DFT results

DFT (PBEsol) run on Mn3Si (Pmmn) (remark: doubtful) finished: cell parameter a = 4.081 angstrom, b-axis lattice constant = 5.031 angstrom, c-axis lattice parameter = 4.242 angstrom, theoretical density = 7.354 g cm⁻³, mean distance to the closest neighbouring atom = 2.420 angstrom, separation of the closest pair of atoms = 2.412 angstrom [experiment: Mn3Si (β): density 6.6 g/cm³ (high-temperature form)]